| crystal | case | theory | remark | result |
|---|---|---|---|---|
| thermal ALD of ruthenium films on Ru(0001) from RuH2(PF3)4, with H2O as the second reactant | doses: 10 Pa for 2 s then 100 Pa for 10 s, with 5 s purges | a mean-field microkinetic model on r2SCAN+rVV10//rev-vdW-DF2 (worse than guessing on published processes) | this model missed its lab check; unlimited, CVD-like growth from an endless supply of gas, with solid RuO2 favoured; the precursor alone deposits more if its residues can form a compound | net Ru gain per ALD cycle at a substrate temperature of 400 °C 0.39 atoms/nm² |
| C2H4 adsorbed on silicon (100)-(2×1) terminated with one Cl per dimer atom | intact molecule, surface coverage 0.85 nm^-2 | ωB97M-V//r2SCAN+rVV10 | not checked against measurements; at best metastable, as a reacted form is lower in r2SCAN+rVV10 | adsorbate binding energy Eb (more negative = stronger binding) -0.18 eV |
| single-silanol-terminated (101) surface of α-cristobalite SiO2 with a hydroxyl density of 4.9 nm⁻² | etch step (*O)3HfF + H2O(g) → (*O)2HfF(OH)···*OH (H2O adding across the Hf-O back bond; Hf in place of the reacting Si atom), 1.63 nm² supercell | r2SCAN+rVV10 | not checked against measurements | E_ads of the reactant (negative if bound) -1.16 eV; product energy relative to the separated reactants -0.44 eV; reaction energy from separated reactants to product at the most favorable site found -0.81 eV |
| 3C-SiC | boron substituting for silicon, q = -1, without phonon-carrier scattering | r2SCAN + T-matrix and Boltzmann transport | this method missed its lab check on dopants that give free carriers; the defect's scattering is probably a little low | defect density threshold for 10% suppression of κph at T = 300 K 4.7e+19 per cm³; defect density threshold for 50% suppression of κph at T = 300 K 9.6e+20 per cm³ |
| the gas-phase dissociative electron attachment e⁻ + CuCp2 → CuCp⁻ + Cp | - | PBE0-D3(BJ)//ωB97X-D3(BJ) | not checked against measurements; a structure keeps a stray imaginary mode | thermochemical reaction threshold ΔE(0 K) 1.21 eV |
| amorphous InGaZnO_x (In/Ga/Zn molar ratio 1/4/1) | O atom (bonded to 3 Ga at 1.86 to 2.02 Å), defect-free, melt-quenched sample 1 | HSE06 on r2SCAN geometries | such values missed their lab check; a learned potential made the glass | ¹⁷O quadrupolar coupling constant C_Q 4.98 MHz |
| gas-phase reaction Si(CH3)3(N(C(CH3)(NCH(CH3)2))(CH(CH3)2)) → Si(CH3)3(NHCH(CH3)2) + CH3CH(CH3)NCCH2 | - | ωB97M(2)//PBE0-D3(BJ) | not checked against measurements | reaction enthalpy at 298 K 121.8 kJ mol⁻¹ |
| Si4O5N2 in the amorphous state | one HF molecule, guest stationary in the most stable position of one cell, its centre 2.52 Å from the nearest atom of the empty glass, nearest guest–host pair H–O at 1.62 Å | r2SCAN+rVV10 | a learned potential made the glass; for the intact gas, which may also react with the glass | highest harmonic frequency of the guest (host atoms fixed) 3370 cm⁻¹; guest harm. vib. freq. (2nd highest, glass fixed) 820 cm⁻¹; 3rd highest guest harmonic frequency in the frozen-host approximation 750 cm⁻¹; harmonic vibrational frequency of the guest's 4th highest mode with the glass atoms frozen 210 cm⁻¹; harmonic vibrational frequency of the guest's 5th highest mode with the glass atoms frozen 140 cm⁻¹; harmonic vibrational frequency of the guest's 6th highest mode with the glass atoms frozen 60 cm⁻¹ |
| the gas-phase ion-pair formation e⁻ + AlMe2(CF3) → AlMe(CF3)⁺ (rearranged) + CH3⁻ + e⁻ | - | r2SCAN-D4//ωB97X-D3(BJ) | not checked against measurements | thermochemical reaction threshold ΔE(0 K) 9.39 eV |
| reactant complex of the gas-phase oxidative addition RhCp + CH3OH → RhH(CH3O)Cp | spin multiplicity 3 | ωB97X-D3(BJ) | - | entropy minus the summed entropies of the isolated reactants, all at 1 bar and 298 K -123.8 J/(mol K); q_Hirshfeld (first reactant fragment) -0.17 e; α minus β electron population on the first reactant's atoms 1.96 |
| vanadium–arsenic neutral-atom pair in isolation | lowest state found, referenced to the free atoms | scalar-relativistic PBE0 | not checked against measurements | pair interaction energy at an interatomic distance of 0.6 Å 696.1 eV; pair interaction energy at an interatomic distance of 0.7 Å 419.1 eV; pair interaction energy at an interatomic distance of 0.8 Å 264.1 eV; pair interaction energy at an interatomic distance of 0.9 Å 167.8 eV; pair interaction energy at an interatomic distance of 1 Å 106.4 eV; pair interaction energy at an interatomic distance of 1.1 Å 67.37 eV |
| wurtzite-type AlN with yttrium substituted on 8.33% of the cation sites | (0001) film, εxx = εyy = +3%, single SQS cell (Al44Y4N48) | DFT (LDA) | not checked against measurements | longitudinal sound velocity v33^D 9.37 km s⁻¹ |